DFT results

Mg3 Se2 Te1 (space group Cmc21) was studied in r2SCAN+rVV10, where its cell volume per atom equals 28.3 A^3/atom.
Ba2PtCu (space group P63/mmc) was studied in vdW-DF-cx, where its net magnetic moment μ equals 0.00 Bohr magnetons per atom.
Al4 Au4 Sr3 (space group I-43m) was studied in DFT-r2SCAN, where its cell volume per atom equals 23.4 A^3/atom.
Within DFT-r2SCAN, a (012)-oriented Cr1 O32 Zr15 surface (space group P1) (remark: may be polar) is found to have a surface formation energy of 1.24 J/m^2.